formula  space group  case  functional  Seebeck coefficient at 300 K and an electron concentration of 10¹⁹ cm⁻³ (scattering rate proportional to the DOS) [uV/K]  Seebeck coefficient at 300 K and a hole concentration of 10¹⁹ cm⁻³ (scattering rate proportional to the DOS) [uV/K]
Cu3SbS4  P-43m  temperature: 300, bands: hse06, doping: 19  Boltzmann transport with scattering in proportion to the density of states (r²SCAN's bands fitted to HSE06's, with spin-orbit coupling)  -184  309